First-principles data

r2SCAN+rVV10 predicts that CuMn2GaTe4 (space group No. 121) has a formation energy from the elements of -0.4 eV atom⁻¹.
HSE06 predicts that FrAgAt2 (space group No. 140) has a computed electronic band gap of 2.6 eV.
r2SCAN gives LiVF3 (space group R-3m) a computed electronic band gap of 1.6 eV.
r2SCAN gives NaMn4O8 (space group C2/m) a magnetization M of 0.0 μ_B/atom.
PBEsol predicts that La2CdAl3 (space group Pmm2) has a computed electronic band gap of 0.0 eV.
r2SCAN predicts that Sr2FeH6 (space group Fm-3m) has a ΔE for H2 release of 1.26 eV per molecule and a first-step weight loss due to H2 release of 0.85 %.
r2SCAN gives SrGdRu4P4 (space group No. 123) a B_0 of 111 GPa.
r2SCAN predicts that Tl2Mn5Se6 (space group No. 22) has a mean atomic volume of 27 Å³ per atom.